Computed values

[r2SCAN+rVV10] Sc8As4S3 (C2/m), Zr substituting for Sc (next to 2 As and 3 S), 1 in 16: substitution energy E_sub = 0.75 eV
[hybrid DFT (HSE06)] Ca4AgAu2Bi (R-3m): cell volume per atom = 27.1 Å^3/atom